Calculated properties

r2SCAN+D3(BJ) predicts that Al$_3$As$_3$InSb (space group Cm) has a hole effective mass (harmonic mean over directions) of 0.211 m0.

DFT-PBEsol gives ZnCd3Si4As8 (space group C2) a hole effective mass (harmonic mean over directions) of 0.122 m0 and an excess enthalpy over a mechanical mixture of I$\bar{4}$2d ZnSiAs$_2$ and I$\bar{4}$2d CdSiAs$_2$ of 7.886 meV atom⁻¹.

PBEsol+D3 gives CaMg2S3 (space group P-3m1) a hole effective mass (harmonic mean over directions) of 0.500 m0.

r2SCAN+D3(BJ) gives Br$_2$ClY (space group C2/m) a hole effective mass (harmonic mean over directions) of 1.481 m0, a Voigt–Reuss–Hill shear modulus of 5.72 GPa, a VRH Young's modulus of 14.64 GPa and a Poisson's ratio (Hill) of 0.281.

optB88-vdW gives a two-dimensional (2D) nanosheet of Al$_3$B$_5$N$_5$P$_3$ (space group Cm) (layer count 1) a hole effective mass (harmonic mean over directions) of 0.337 m0.

DFT-r2SCAN predicts that a two-dimensional (2D) nanosheet of O$_3$SnZr (space group R$\bar{3}$) (3 ML) has a hole effective mass (harmonic mean over directions) of 0.598 m0.

DFT-r2SCAN gives Cd$_6$Pb$_2$SSe$_4$Te$_3$ (space group Fmm2) a hole effective mass (harmonic mean over directions) of 1.414 m0.

DFT-r2SCAN gives Y5BiSc2O12 (space group P1) (remark: doubtful) a hole effective mass (harmonic mean over directions) of 4.446 m0.

DFT-PBEsol gives Ca$_3$Cl$_6$Hg$_3$O$_6$Pb$_2$Sn (space group Cm) a hole effective mass (harmonic mean over directions) of 0.988 m0, a Voigt–Reuss–Hill shear modulus of 17.62 GPa, a VRH Young's modulus of 47.02 GPa, a highest Γ-point phonon frequency of the simulation cell of 597.7 cm-1, an excess enthalpy over a mechanical mixture of Cm CaPbHgO$_2$Cl$_2$ and Cm CaSnHgO$_2$Cl$_2$ of -3.165 meV atom⁻¹ and a Poisson's ratio (Hill) of 0.334.

DFT-PBEsol predicts that As$_2$BaMnO$_8$ (space group C2/m) (remark: not the ground state; doubtful) has a hole effective mass (harmonic mean over directions) of 2.565 m0.

rMGGAC gives ordered Si$_{0.5}$Ge$_{0.5}$S$_2$ (space group P2$_1$) a hole effective mass (harmonic mean over directions) of 1.712 m0.

PBEsol+D3(BJ) predicts that a sheet of 2H-SnS2 (space group P-3m1) (1 layer) has a hole effective mass (harmonic mean over directions) of 0.450 m0.

MS2 predicts that SbTeCl (space group P3m1) has a hole effective mass (harmonic mean over directions) of 0.987 m0.

r2SCAN+rVV10 predicts that AgAsO$_4$Zn (space group I$\bar{4}$) (remark: doubtful) has a hole effective mass (harmonic mean over directions) of 2.160 m0.

DFT-r2SCAN gives O$_{11}$PbTa$_2$V$_2$ (space group R$\bar{3}$m) a hole effective mass (harmonic mean over directions) of 2.067 m0 and an optical transition energy (median) of 6.429 eV.

r2SCAN+D3(BJ) gives CdMg$_2$Se$_4$Zn (space group Cm) a hole effective mass (harmonic mean over directions) of 0.454 m0.

vdW-DF3-opt1 predicts that HI$_2$K (space group I4/mcm) has a hole effective mass (harmonic mean over directions) of 0.692 m0.

WC predicts that Ag$_2$AlGaSSe$_3$ (space group P1) has a hole effective mass (harmonic mean over directions) of 0.360 m0.

DFT-r2SCAN gives Pb$_6$Se$_5$Te (space group C2/m) (remark: doubtful) a hole effective mass (harmonic mean over directions) of 0.136 m0.

DFT-r2SCAN gives Li2PbMnCl6 (space group R-3) a hole effective mass (harmonic mean over directions) of 0.966 m0, a Voigt–Reuss–Hill shear modulus of 12.99 GPa, a VRH Young's modulus of 34.00 GPa, an elastic constant C$_{11}$ of 48.51 GPa, an elastic constant C$_{12}$ of 17.67 GPa and an elastic constant C$_{13}$ of 20.97 GPa.

mBEEF gives AtBaH (space group P4/nmm) a hole effective mass (harmonic mean over directions) of 0.627 m0.

DFT-PBEsol predicts that Y4Zr3O12 (space group R-3) has a hole effective mass (harmonic mean over directions) of 1.049 m0.

TPSS gives Rb3K2LiBi2 (space group R-3m) (remark: doubtful: the gap is so narrow that the bands may be inverted) a hole effective mass (harmonic mean over directions) of 1.011 m0.

DFT-PBEsol predicts that ordered La$_2$Te$_{2.75}$S$_{0.25}$ (space group C2) has a hole effective mass (harmonic mean over directions) of 0.617 m0 and an excess enthalpy over a mechanical mixture of Fddd La$_2$Te$_3$ and Fddd La$_2$S$_3$ of 8.259 meV atom⁻¹.

r2SCAN+rVV10 predicts that O$_8$Pb$_2$Ti$_3$ (space group C2/m) has a hole effective mass (harmonic mean over directions) of 0.635 m0.

r2SCAN+SOC gives AgIn$_2$PSe$_2$ (space group I$\bar{4}$m2) (remark: doubtful: the gap is so narrow that the bands may be inverted) a hole effective mass (harmonic mean over directions) of 0.128 m0.

TASK predicts that Ac$_2$I$_2$Si (space group C2/m) (remark: doubtful) has a hole effective mass (harmonic mean over directions) of 0.780 m0.

v2-sregTM predicts that Cl$_2$HfSTe (space group Cm) has a hole effective mass (harmonic mean over directions) of 0.658 m0 and an optical transition energy (median) of 4.388 eV.

N12 gives Mg$_2$Pb$_{10}$SSe$_6$Te$_5$ (space group I4mm) (remark: doubtful: the gap is so narrow that the bands may be inverted) a hole effective mass (harmonic mean over directions) of 0.125 m0.

AM05 predicts that Al$_8$Fe$_3$RuTi$_4$ (space group P$\bar{4}$3m) has a hole effective mass (harmonic mean over directions) of 0.863 m0 and an excess enthalpy over a mechanical mixture of F$\bar{4}$3m TiRuAl$_2$ and F$\bar{4}$3m TiFeAl$_2$ of 2.100 meV atom⁻¹.

DFT-PBEsol predicts that K4H3F (space group I4/mmm) has a hole effective mass (harmonic mean over directions) of 1.152 m0, a Voigt–Reuss–Hill shear modulus of 12.69 GPa, a VRH Young's modulus of 30.88 GPa, an elastic constant C$_{11}$ of 39.29 GPa and an elastic constant C$_{12}$ of 7.84 GPa.

r2SCAN+SOC gives N$_2$WZn (space group P6$_3$/mmc) a hole effective mass (harmonic mean over directions) of 0.647 m0.